Calculated properties

crystal	system	functional	remark	core-level V 2p3/2 binding energy (from the vacuum level of the adsorbate-free surface, calibrated to one measured line) [eV]
(101) face of alpha-cristobalite SiO2 carrying 4.9 hydroxyls per square nanometre as single silanols	V atom (in ClHO2V; bonded to 2 O and Cl, and to O of the surface) of the adsorbed product of the step O-VOCl2* + H2O → O-VOCl(OH)* + HCl (earlier: VOCl3 binds at O-H and loses Cl as HCl), 0.61 nm⁻² coverage	PBEsol ΔSCF on r2SCAN+rVV10 geometries	its lab check passed, but had no case like this; its calibration, in a metal, may not carry over; the product may have lower forms; less sure, as electrons probably drifted into a level that the hole pulls down; less sure for a transition metal in a compound	522.93